We ran TASK on B_i point defect near the SiO<sub>2</sub>-on-Si<sub>3</sub>N<sub>4</sub> interface (1.1 Å into the amorphous Si3N4 from interface 2, bonded to 1 N + 2 O at charge +3, bonded to 1 N + 1 O + 1 Si at charge -1) (remark: one site in one model; the glass itself may hold the carrier; includes a wider rearrangement of the stack; its rebonding leaves an atom further out short of a bond; the same calculation in HSE06 missed its lab check) and found that its E<sub>t</sub> − E<sub>v</sub> (+3/+1), a-Si<sub>3</sub>N<sub>4</sub> is 0.79 eV.
We ran HISS on nitrogen vacancy near the a-Al<sub>2</sub>O<sub>3</sub>/a-Si<sub>3</sub>N<sub>4</sub> interface (a-Si<sub>3</sub>N<sub>4</sub> side, 3.1 Å from interface 2, site with 3 Si nearest neighbors) (remark: one site in one model; the glass itself may hold the carrier; not converged with the cell's size; the same calculation in HSE06 missed its lab check) and found that its E<sub>t</sub> − E<sub>v</sub> (+3/+1), a-Si<sub>3</sub>N<sub>4</sub> is 0.64 eV.